{"compound": "atomic F adsorbed on dried amorphous SiO2, with strained, exposed Si and 1.4 free OH per nm²", "system": "0.69 adsorbates per nm²", "method": "RPBE-D3//r²SCAN+rVV10", "remark": "the same calculation in r2SCAN+rVV10 missed its lab check; one small patch, and a learned potential made the glass; the surface is metastable, as it has a lower form", "electronic adsorption energy ΔE_ads, exothermic negative [eV]": -3.03, "ΔE_ads relative to ½ F₂(g) [eV]": -2.05}
{"compound": "hexafluoroacetylacetone (enol) adsorbed on Ge(100)-(2×1), with one Cl on each dimer atom", "system": "adsorbed without dissociation, 0.78/nm²", "method": "rev-vdW-DF2//r²SCAN+rVV10", "remark": "not checked against measurements", "electronic adsorption energy ΔE_ads, exothermic negative [eV]": -0.33}
{"compound": "Hf(NEtMe)4 adsorbed on Si(100)-(2×1), with one NH2 and one H on each dimer, and every NH2 on the same side of the row", "system": "adsorbed without dissociation, 0.42/nm²", "method": "rev-vdW-DF2//r²SCAN+rVV10", "remark": "not checked against measurements", "electronic adsorption energy ΔE_ads, exothermic negative [eV]": -0.79}
{"compound": "AlMe3 adsorbed on fluorinated α-Al2O3(0001), with 15.3 bridging F per nm²", "system": "adsorbed without dissociation, 0.73/nm²", "method": "rev-vdW-DF2//r²SCAN+rVV10", "remark": "not checked against measurements; counts from the monomer, though the vapour can be largely dimers", "electronic adsorption energy ΔE_ads, exothermic negative [eV]": -0.34}
{"compound": "CO on the (111) surface of rhodium precovered with 4.0 oxygen atoms per nm²", "system": "surface cell area 1.01 nm²", "method": "rev-vdW-DF2", "remark": "this method missed its lab check on clean surfaces; the search may have missed a lower arrangement of the layer", "adsorbate binding energy (negative = attractive) [eV]": -1.92, "change in adsorption energy relative to the clean surface (positive = weaker binding) [eV]": 0.18}
{"compound": "H₂Se adsorbed on Ru(0001) bearing a monolayer H overlayer in fcc hollows", "system": "adsorbed without dissociation, 0.99/nm²", "method": "r²SCAN+rVV10", "remark": "not checked against measurements", "electronic adsorption energy ΔE_ads, exothermic negative [eV]": -0.24}
{"compound": "AlMe3 adsorbed on hydroxylated monoclinic HfO2(-111), with 2.3 terminal OH, 2.3 bridging OH and 2.3 H2O per nm²", "system": "coverage 0.76 per nm², intact", "method": "HSE06-D3//r²SCAN+rVV10", "remark": "not checked against measurements; counts from the monomer, though the vapour can be largely dimers; a bond of the surface opens", "electronic adsorption energy ΔE_ads, exothermic negative [eV]": -1.68}
{"compound": "Ta(CH₃O)₅ adsorbed on the CH₃-precovered Al-terminated Al₃Ta(110) surface (7.5 CH₃/nm²)", "system": "surface cell area 1.86 nm²", "method": "rev-vdW-DF2", "remark": "this method missed its lab check on clean surfaces", "adsorbate binding energy (negative = attractive) [eV]": -0.58}
{"compound": "SiMe3(OMe) adsorbed on bare Mo(110)", "system": "adsorbed without dissociation, 0.89/nm²", "method": "r²SCAN+rVV10", "remark": "this method missed its lab check", "electronic adsorption energy ΔE_ads, exothermic negative [eV]": -1.05}
{"compound": "Hf(NMe2)4 adsorbed on β-Si3N4(0001) with 6.0 OH and 6.0 NH per nm²", "system": "adsorbed without dissociation, 0.67/nm²", "method": "RPA@PBEsol//r²SCAN+rVV10", "remark": "not checked against measurements; the surface is metastable, as it has a lower form; at best metastable, as a reacted form is lower in r2SCAN+rVV10", "electronic adsorption energy ΔE_ads, exothermic negative [eV]": -0.68}
{"compound": "AlCl3 adsorbed on bare TaC(100)", "system": "coverage 0.78 per nm², intact", "method": "r²SCAN+rVV10", "remark": "this method missed its lab check; counts from the monomer, though the vapour can be largely dimers", "electronic adsorption energy ΔE_ads, exothermic negative [eV]": -2.98}